Simulation summary

| formula | case | theory | shortest bond length from Fe to the ligand's carbonyl O [Å] | longest bond length from Fe to the ligand's carbonyl O [Å] | distance from Fe to the nearest coordinated water oxygen [Å] | d_max(Fe–OH2) [Å] |
|---|---|---|---|---|---|---|
| aqueous [Fe(C5H7O2)(H2O)4]²⁺ | octahedral, sextet, ligand bound by 2 carbonyl O; ligand, in any protonation state: acetylacetonate | B3LYP-D4/C-PCM with no outer waters | 1.928 | 1.950 | 2.088 | 2.105 |